Simulation summary

compound; symmetry; method; result
orthorhombic copper metasilicate; No. 51; r2SCAN+rVV10; "mean atoms-in-molecules (AIM) charge on Cu 1.26 e; mean atoms-in-molecules (AIM) charge on Si 3.32 e; mean atoms-in-molecules (AIM) charge on O -1.53 e"
Ba2SrSbN; P4/mmm; r2SCAN+rVV10; "mean atoms-in-molecules (AIM) charge on Ba 1.25 e; mean atoms-in-molecules (AIM) charge on Sr 1.39 e; mean atoms-in-molecules (AIM) charge on Sb -1.95 e; mean atoms-in-molecules (AIM) charge on N -1.93 e"
monoclinic bismuth oxyselenide; No. 15; r2SCAN+rVV10; "mean atoms-in-molecules (AIM) charge on Bi 1.70 e; mean atoms-in-molecules (AIM) charge on O -1.24 e; mean atoms-in-molecules (AIM) charge on Se -0.91 e"
monoclinic tristrontium magnesium disilicate; No. 15; r²SCAN; "mean atoms-in-molecules (AIM) charge on Sr 1.64 e; mean atoms-in-molecules (AIM) charge on Mg 1.77 e; mean atoms-in-molecules (AIM) charge on Si 3.29 e; mean atoms-in-molecules (AIM) charge on O -1.66 e"
triclinic C28H36O2S4Si2; No. 2; r2SCAN+rVV10; "mean atoms-in-molecules (AIM) charge on H 0.03 e; mean atoms-in-molecules (AIM) charge on Si 2.90 e; mean atoms-in-molecules (AIM) charge on C -0.18 e; mean atoms-in-molecules (AIM) charge on O -1.18 e; mean atoms-in-molecules (AIM) charge on S 0.17 e"
triclinic Fe7O2F14; No. 2; r2SCAN+U; "mean atoms-in-molecules (AIM) charge on Fe 1.87 e; mean atoms-in-molecules (AIM) charge on O -1.21 e; mean atoms-in-molecules (AIM) charge on F -0.76 e"
orthorhombic RaMgF4; No. 36; r²SCAN; "mean atoms-in-molecules (AIM) charge on Ra 1.77 e; mean atoms-in-molecules (AIM) charge on Mg 1.79 e; mean atoms-in-molecules (AIM) charge on F -0.89 e"
cubic BaNi3As3; No. 223; r²SCAN; "mean atoms-in-molecules (AIM) charge on Ba 1.39 e; mean atoms-in-molecules (AIM) charge on Ni -0.03 e; mean atoms-in-molecules (AIM) charge on As -0.43 e"
C12H11Br4NO2; P21; r2SCAN+rVV10; "mean atoms-in-molecules (AIM) charge on C 0.24 e; mean atoms-in-molecules (AIM) charge on H 0.06 e; mean atoms-in-molecules (AIM) charge on O -1.09 e; mean atoms-in-molecules (AIM) charge on N -1.27 e; mean atoms-in-molecules (AIM) charge on Br -0.03 e"
monoclinic Ti7Rh4Ir2B8; No. 6; r²SCAN; "mean atoms-in-molecules (AIM) charge on Ti 1.56 e; mean atoms-in-molecules (AIM) charge on Rh -0.75 e; mean atoms-in-molecules (AIM) charge on Ir -1.03 e; mean atoms-in-molecules (AIM) charge on B -0.73 e"
tetragonal BiFe2PaO8; No. 119; r2SCAN+U; "mean atoms-in-molecules (AIM) charge on Bi 2.57 e; mean atoms-in-molecules (AIM) charge on Fe 1.85 e; mean atoms-in-molecules (AIM) charge on Pa 3.06 e; mean atoms-in-molecules (AIM) charge on O -1.17 e"
tetragonal CaNi4GeP2; No. 123; r²SCAN; "mean atoms-in-molecules (AIM) charge on Ca 1.38 e; mean atoms-in-molecules (AIM) charge on Ni -0.02 e; mean atoms-in-molecules (AIM) charge on Ge 0.02 e; mean atoms-in-molecules (AIM) charge on P -0.67 e"